First-principles data

an intermediate of the gas-phase ligand exchange Ru(acac)2(CO)2 + Al(CH3)2Cl → Ru(acac)Cl(CO)2 + Al(acac)(CH3)2, singlet, with both the old and the new bonds; acac: acetylacetonate by ωB97X-D3(BJ) => Al-O internuclear distance for the bond formed in going from reactants to products 1.82 Å, MBO of the Al–O bond that forms in the reaction 0.73